Calculations on hafnium on the aluminum site complexed with zinc on the aluminum site in wurtzite AlN in P63mc (charge -1, spin 1/2, about Cs symmetry, nucleus: Al with 4 N at 1.87 to 1.90 Å, 5.28 Å from the atom with the most spin) with r2SCAN on HSE06 geometries yield an e²qQ/h of ²⁷Al of 1.96 MHz and a net unpaired spin inside the atomic Voronoi polyhedron of 0.009 electrons. With r2SCAN on HSE06 geometries, we obtain for hafnium on the aluminum site complexed with an aluminum vacancy in θ-Al2O3 (charge -1, spin 1/2, on the Al site with 4 O at a mean 1.77 Å and the Al site with 6 O at a mean 1.93 Å, about Cs symmetry, nucleus: Al with 6 O at 1.84 to 2.05 Å, 1.89 Å from the atom with the most spin, mean of 2 alike) an e²qQ/h of ²⁷Al of 3.47 MHz and a net unpaired spin inside the atomic Voronoi polyhedron of -0.006 electrons.